crystal & space group & case & functional & remark & result \\
\hline
spinel MgTi2O4 & - & - & GFN1-xTB (tight binding) & - & DOS near EF (about ±0.4 eV) 0.941 states/eV per atom \\
MoCoSi & Amm2 & +1.5% uniaxial strain along [001] & PBEsol & - & DOS near EF (about ±0.4 eV) 0.687 states/eV per atom; strain energy Es 3.015 meV/atom; uniaxial stress (tension positive) 5.410 GPa \\
Pb9Si2C5 & #6 & - & vdW-DF-cx & - & DOS near EF (about ±0.4 eV) 0.400 states/eV per atom \\
TaSiC2 & #186 & - & TPSS & - & DOS near EF (about ±0.4 eV) 0.348 states/eV per atom \\
SbB5P6 & #38 & - & LDA & - & DOS near EF (about ±0.4 eV) 0.283 states/eV per atom \\
ZnGa4 intermetallic & #68 & - & PBEsol & - & DOS near EF (about ±0.4 eV) 0.353 states/eV per atom \\
W3SnS5Se3 & P3m1 & - & GFN1-xTB (tight binding) & doubtful: it relaxed to a cell whose proportions differ from the given one's by over 8% & DOS near EF (about ±0.4 eV) 0.114 states/eV per atom \\
SnZnO2 (tin zinc oxide) & #99 & - & PBEsol & - & DOS near EF (about ±0.4 eV) 0.105 states/eV per atom \\